Simulation summary

gas-phase abstraction from Ta(CH<sub>3</sub>)<sub>3</sub>Cl<sub>2</sub> by CH<sub>3</sub> to form Ta(CH<sub>2</sub>)(CH<sub>3</sub>)<sub>2</sub>Cl<sub>2</sub> and CH<sub>4</sub>
functional: ωB97X-D3(BJ)
Hirshfeld charge q(Ta) in the first product: 0.65 e
r(C–H) for the bond formed in the second product: 1.10 Å
Mayer bond order (MBO) of the newly formed C–H bond in the second product: 1.00
Hirshfeld charge of the carbon atom in the second product: -0.17 e